At the DFT (r2SCAN) level, AuZnAl₄ (I4₁/amd) shows a resistivity from phonons at 300 K (in the basal plane) of 7.397 μΩ cm, a resistivity from phonons at 300 K (along c) of 6.873 μΩ cm, an electron-phonon coupling constant λ of 0.256 and an electrons' mean free path at 300 K of 23.71 nm.
At the DFT (r2SCAN) level, TiTe₃ (P4/mmm) shows a calculated band gap of 0.00 eV.
According to B3LYP, ordered In₀.₅Al₀.₅P₀.₅Sb₀.₅ (P3m1) has a calculated band gap of 1.06 eV.
According to PET-OMAD-S (machine-learned potential), BeZn2STe2 (P63mc) has an elastic constant C44 of 24.92 GPa, a Poisson's ratio (Hill average) of 0.281, a longitudinal speed of sound in a polycrystal of 4.379 km/s, a transverse speed of sound in a polycrystal of 2.418 km/s and an elastic Debye temperature of 281.8 K.